| compound | space group | theory | remark | calculated exciton binding energy E_b accounted for in the optical band gap [eV] |
|---|---|---|---|---|
| NaZn2InSe4 | R-3m, rhombohedral | the Wannier-Mott model (on r²SCAN's masses and permittivity) | - | 0.04 |
| β-Ag2HgI4 | - | the Wannier-Mott model (on r²SCAN's masses and permittivity) | by the Wannier-Mott model | 0.08 |
| wurtzite MgSe | P63mc | the Wannier-Mott model (on r²SCAN's masses and permittivity) | - | 0.12 |
| LiZn2InSe4 | P-42m | the Wannier-Mott model (on r²SCAN's masses and permittivity) | - | 0.04 |